Calculated properties

| Formula | Space group | Case | Method | Remark | Result | experiment |
|---|---|---|---|---|---|---|
| α-molybdenum diboride | P6/mmm | (11-20) slab, 13.6 Å film | rev-vdW-DF2 | - | work function φ 5.45 eV | - |
| 6H-ZnS | P63mc | neutral S vacancy (site 3 of 3), 36-atom cell, Zn-rich | GGA-PBEsol | - | formation enthalpy 2.09 eV | - |
| InAl5P4As2 | Cm | - | GGA-PBEsol | - | theoretical bandgap 1.60 eV | - |
| B4C2TeSe | - | 2D form | revPBE | - | theoretical bandgap 0.00 eV | - |
| TiSnSe2Te2 | Pm | neutral Se vacancy (next to 2 Sn and 1 Ti), 24-atom cell, from the pure elements | PET-OMat-S (machine-learned potential) | doubtful: it includes the strain energy of another functional's geometry | formation enthalpy 0.89 eV | - |
| TiVTe4 | P2/m | sheet, 1 layer | rVV10 | - | N(E) within ~0.2 eV of EF 0.549 states/eV per atom; spin polarisation of the electronic states near the Fermi level 47.32 %; largest atomic spin magnetic moment 1.374 μ_B | - |
| Be2CaGe2 | P4/nmm | neutral Ge monovacancy (5-fold site), 30-atom cell, from the pure elements | MACE-MPA-0 (machine-learned potential) | - | formation enthalpy 2.50 eV | - |
| Mo4SeS3Te4 | - | neutral Mo monovacancy (next to 2 S, 1 Se and 3 Te) in a sheet, 36-atom cell | GGA-PBEsol | doubtful | work function φ 5.43 eV | - |
| Al3In2As4Sb | R3m | neutral As monovacancy (site 3 of 4), 30-atom cell, from the pure elements | GGA-PBEsol | - | formation enthalpy 2.56 eV | - |
| Sr3Zr2RuO9 | P-3m1 | - | r²SCAN | - | polycrystalline longitudinal elastic wave velocity vl 7.015 km/s; isotropic aggregate VS 3.716 km/s; Debye temperature ΘD from the average sound velocity 519.7 K | - |
| Zn2In2Se3S | P4/mmm | - | PET-OMat-S (machine-learned potential) | doubtful: the cell and its end members may not have kept one structure | energy of mixing ΔE_mix (reference states: In4Se3S and Zn4Se3S, both in space group Pm-3m) 7.604 meV atom⁻¹ | - |
| zinc-blende HgSe | F-43m | (110) surface, 6.5 Å film | PBEsol+D3 | - | E_vac − E_VBM 5.21 eV | HgSe (F-43m): ionisation energy = 5.8 eV (photoelectric threshold) |
| cadmium(II) chloride | R-3m | 2D form, 2 layers | PBE+D3(BJ) | - | average nearest-neighbor distance 2.656 Å; distance between the outermost atomic planes 8.823 Å; average spacing between adjacent layers 5.904 Å | - |
| SnPbSTe | R3m | (11-20) slab, 6.6 Å film | HSE06 | - | theoretical bandgap 0.80 eV | - |
| ordered W0.75Mo0.25S2 | Pmm2 | neutral W monovacancy (site 2 of 3), 24-atom cell, from the pure elements | r²SCAN+D3(BJ) | - | formation enthalpy 6.61 eV | - |
| AgZrGe | I4/mmm | (001) slab, 14.3 Å film | GGA-PBEsol | - | work function φ 3.61 eV | - |
| GaSc3O6 | R3 | - | LDA | doubtful: it includes the strain energy of another functional's geometry | ΔHf -3.44 eV/atom | - |
| α-zirconium | - | neutral H interstitial, 36-atom cell | LDA | - | N(E) within ~0.4 eV of EF 1.098 states/eV per atom | - |
| MoPO5 | P4/n | - | GGA-PBE | - | largest atomic spin magnetic moment 0.393 μ_B | - |
| aluminum oxide | R3m | (11-20) slab, 9.0 Å film | r²SCAN | - | E_vac − E_VBM 6.96 eV | - |
| HfC | P63mc | neutral H interstitial, 32-atom cell, C-rich | GGA-PBE | - | formation enthalpy 0.30 eV | - |
| selenium monosulfide | C2 | neutral S antisite on the Se site (site 1 of 2), 24-atom cell, S-rich | PBEsol+D3 | doubtful: it relaxed to a cell whose proportions differ from the given one's by over 8% | formation enthalpy -0.45 eV | - |
| ordered FeTe0.5S1.5 | Pm | - | GGA-PBE | doubtful: the gap is so narrow that the bands may be inverted | reciprocal of the direction-averaged inverse hole effective mass 0.692 m_0 | - |
| ordered Sn0.25Si0.25Ge0.5 | Cm | - | PET-OMAD-S (machine-learned potential) | - | bulk modulus B0 61 GPa | - |